Simulation summary

SiH3(NMe2) adsorbed on bare tetragonal W2N(001), of the β-Mo2N type, coverage 0.68 per nm², intact by r²SCAN+rVV10 (remark: partly dissociated, with a bond stretched by over 18%; the surface is metastable, as it has a lower form; at best metastable, as a reacted form is lower in r2SCAN+rVV10) => maximum change in C–N bond length upon adsorption 0.034 Å